First-principles data

Formula	Space group	Method	Result
Ti4TaN4	I4/m	Eliashberg theory (on r2SCAN's linear response, with PBEsol's spin-orbit correction)	r2SCAN λ⟨ω²⟩ with spin-orbit correction where applied 916 meV²; r2SCAN logarithmically averaged phonon energy ħω_log, with the spin-orbit coupling correction if any 33.6 meV
TiTa6W5	Immm	Eliashberg theory (on r2SCAN's linear response, with PBEsol's spin-orbit correction)	r2SCAN λ⟨ω²⟩ with spin-orbit correction where applied 144 meV²; ωln 16.5 meV
Ca-Pd-In compound CaPdIn	Pnma, orthorhombic	DFT-r2SCAN	r2SCAN λ⟨ω²⟩ with spin-orbit correction where applied 52 meV²; ωln 10.5 meV
yttrium boride (YB₄)	P4/mbm, tetragonal	DFT-r2SCAN	r2SCAN λ⟨ω²⟩ with spin-orbit correction where applied 801 meV²; r2SCAN logarithmically averaged phonon energy ħω_log, with the spin-orbit coupling correction if any 38.3 meV
BaPd3As	Imma	DFT-r2SCAN	r2SCAN λ⟨ω²⟩ with spin-orbit correction where applied 45 meV²; r2SCAN logarithmically averaged phonon energy ħω_log, with the spin-orbit coupling correction if any 9.8 meV
Sr2Cu2In	Immm	DFT-r2SCAN	r2SCAN λ⟨ω²⟩ with spin-orbit correction where applied 43 meV²; r2SCAN logarithmically averaged phonon energy ħω_log, with the spin-orbit coupling correction if any 9.5 meV
Zr-Zn-In compound Zr₂Zn₂In	Cmmm, orthorhombic	DFT-r2SCAN	r2SCAN λ⟨ω²⟩ with spin-orbit correction where applied 99 meV²; r2SCAN logarithmically averaged phonon energy ħω_log, with the spin-orbit coupling correction if any 14.2 meV
thorium lead carbide (Th₂PbC)	R3̄m, rhombohedral	Eliashberg theory (on r2SCAN's linear response, with PBEsol's spin-orbit correction)	r2SCAN λ⟨ω²⟩ with spin-orbit correction where applied 243 meV²; ωln 8.0 meV
zirconium silicide (Zr₂Si)	I4/mcm, tetragonal	DFT-r2SCAN	r2SCAN λ⟨ω²⟩ with spin-orbit correction where applied 126 meV²; r2SCAN logarithmically averaged phonon energy ħω_log, with the spin-orbit coupling correction if any 21.6 meV
titanium boride (Ti₃B₄)	Immm, orthorhombic	DFT-r2SCAN	r2SCAN λ⟨ω²⟩ with spin-orbit correction where applied 632 meV²; r2SCAN logarithmically averaged phonon energy ħω_log, with the spin-orbit coupling correction if any 45.2 meV
B2 YCd	-	DFT-r2SCAN	r2SCAN λ⟨ω²⟩ with spin-orbit correction where applied 57 meV²; r2SCAN logarithmically averaged phonon energy ħω_log, with the spin-orbit coupling correction if any 10.2 meV
scandium sulfide (Sc₅S₇)	C2/m, monoclinic	DFT-r2SCAN	r2SCAN λ⟨ω²⟩ with spin-orbit correction where applied 194 meV²; ωln 24.5 meV
calcium nickel silicide (CaNi₆Si₄)	P6̄m2, hexagonal	DFT-r2SCAN	r2SCAN λ⟨ω²⟩ with spin-orbit correction where applied 215 meV²; r2SCAN logarithmically averaged phonon energy ħω_log, with the spin-orbit coupling correction if any 22.6 meV
Ca-Rh-Bi compound CaRhBi	Pnma, orthorhombic	Eliashberg theory (on r2SCAN's linear response, with PBEsol's spin-orbit correction)	r2SCAN λ⟨ω²⟩ with spin-orbit correction where applied 57 meV²; r2SCAN logarithmically averaged phonon energy ħω_log, with the spin-orbit coupling correction if any 8.8 meV
Sr-Co-In compound SrCo₂In₉	P6/mmm, hexagonal	DFT-r2SCAN	r2SCAN λ⟨ω²⟩ with spin-orbit correction where applied 28 meV²; r2SCAN logarithmically averaged phonon energy ħω_log, with the spin-orbit coupling correction if any 9.5 meV; thermodynamic critical magnetic field at 0 K 0 mT
scandium aluminum carbide (Sc₃AlC₄)	Immm, orthorhombic	DFT-r2SCAN	r2SCAN λ⟨ω²⟩ with spin-orbit correction where applied 906 meV²; r2SCAN logarithmically averaged phonon energy ħω_log, with the spin-orbit coupling correction if any 44.7 meV
Ba6Pd2Ag	P-31m	DFT-r2SCAN	r2SCAN λ⟨ω²⟩ with spin-orbit correction where applied 10 meV²; ωln 5.9 meV
Sc-Rh-In compound Sc₂Rh₃In	P3̄m1, trigonal	DFT-r2SCAN	r2SCAN λ⟨ω²⟩ with spin-orbit correction where applied 31 meV²; r2SCAN logarithmically averaged phonon energy ħω_log, with the spin-orbit coupling correction if any 17.2 meV
copper aluminum selenide (CuAl₂Se₄)	I4̄2m, tetragonal	DFT-r2SCAN	r2SCAN λ⟨ω²⟩ with spin-orbit correction where applied 93 meV²; ωln 10.7 meV
D019 Ti₃Al	-	DFT-r2SCAN	r2SCAN λ⟨ω²⟩ with spin-orbit correction where applied 144 meV²; ωln 22.8 meV
ThCoGe2	Cmcm	Eliashberg theory (on r2SCAN's linear response, with PBEsol's spin-orbit correction)	r2SCAN λ⟨ω²⟩ with spin-orbit correction where applied 123 meV²; r2SCAN logarithmically averaged phonon energy ħω_log, with the spin-orbit coupling correction if any 13.7 meV
Ta₂BS	P6₃/mmc, hexagonal	Eliashberg theory (on r2SCAN's linear response, with PBEsol's spin-orbit correction)	r2SCAN λ⟨ω²⟩ with spin-orbit correction where applied 419 meV²; r2SCAN logarithmically averaged phonon energy ħω_log, with the spin-orbit coupling correction if any 20.0 meV
Sc4As3S	Cmmm	DFT-r2SCAN	r2SCAN λ⟨ω²⟩ with spin-orbit correction where applied 134 meV²; r2SCAN logarithmically averaged phonon energy ħω_log, with the spin-orbit coupling correction if any 25.0 meV
calcium nickel phosphide (CaNi₄P₂)	P4₂/mnm, tetragonal	DFT-r2SCAN	r2SCAN λ⟨ω²⟩ with spin-orbit correction where applied 199 meV²; r2SCAN logarithmically averaged phonon energy ħω_log, with the spin-orbit coupling correction if any 22.4 meV
Zr2TiC3	P-3m1	DFT-r2SCAN	r2SCAN λ⟨ω²⟩ with spin-orbit correction where applied 560 meV²; r2SCAN logarithmically averaged phonon energy ħω_log, with the spin-orbit coupling correction if any 41.8 meV
Mg4Ag5In	P4/mmm	DFT-r2SCAN	r2SCAN λ⟨ω²⟩ with spin-orbit correction where applied 70 meV²; r2SCAN logarithmically averaged phonon energy ħω_log, with the spin-orbit coupling correction if any 9.3 meV
FeB-type TiB	-	DFT-r2SCAN	r2SCAN λ⟨ω²⟩ with spin-orbit correction where applied 606 meV²; r2SCAN logarithmically averaged phonon energy ħω_log, with the spin-orbit coupling correction if any 39.0 meV; thermodynamic critical magnetic field at 0 K 0 mT
lead antimonide (Pb₄Sb₃)	R3̄m, rhombohedral	Eliashberg theory (on r2SCAN's linear response, with PBEsol's spin-orbit correction)	r2SCAN λ⟨ω²⟩ with spin-orbit correction where applied 43 meV²; r2SCAN logarithmically averaged phonon energy ħω_log, with the spin-orbit coupling correction if any 6.2 meV
CaIn	I4/mmm	DFT-r2SCAN	r2SCAN λ⟨ω²⟩ with spin-orbit correction where applied 56 meV²; r2SCAN logarithmically averaged phonon energy ħω_log, with the spin-orbit coupling correction if any 10.4 meV; pair-breaking current density in the absence of defects 0.00 MA/cm²
In₃SbTe₂	Immm, orthorhombic	Eliashberg theory (on r2SCAN's linear response, with PBEsol's spin-orbit correction)	r2SCAN λ⟨ω²⟩ with spin-orbit correction where applied 51 meV²; ωln 9.6 meV
scandium molybdenum silicide (ScMoSi)	Pnma, orthorhombic	DFT-r2SCAN	r2SCAN λ⟨ω²⟩ with spin-orbit correction where applied 189 meV²; r2SCAN logarithmically averaged phonon energy ħω_log, with the spin-orbit coupling correction if any 25.6 meV
La₄P₃Se	Cmmm, orthorhombic	DFT-r2SCAN	r2SCAN λ⟨ω²⟩ with spin-orbit correction where applied 90 meV²; r2SCAN logarithmically averaged phonon energy ħω_log, with the spin-orbit coupling correction if any 18.8 meV